Compound  Case  Theory  Remark  Shortest bond length Al-O [Å]  Longest bond length Al-O [Å]  Bond length Al-Si (to the adsorbate) [Å]
OH-terminated amorphous Al₂O₃ (7.2 OH nm⁻²)  surface Al atom (bonded to 4 O, and to Si of the adsorbate; 1.4 Å below the adsorbate-free surface's top heavy atom) beside reacted SiH2 (turned into H3OSi (with OH from the slab, on Al)), at a coverage of 0.90/nm²  r2SCAN+rVV10  one small patch, and a learned potential made the glass; the surface is metastable, as it has a lower form; other products may be lower  1.77  2.17  2.46